Simulation summary

crystal; symmetry; system; functional; remark; direction-averaged hole mass m_h (harmonic mean) [mₑ]
AlLaO6ScY; R3; -; DFT-PBEsol; doubtful; 1.037
Lu2Si2O7; C2/m; +3.38% shear strain between [001] and [010]; DFT-HSE06; doubtful; 2.489